zinc blende aluminium arsenide in F4̄3m, potassium at the aluminum position (K_Al) by DFT (r2SCAN) => distance between K and its nearest neighbor As in the -2 charge state 2.82 Å, distance of the K atom from the lattice site, charge -2 1.02 Å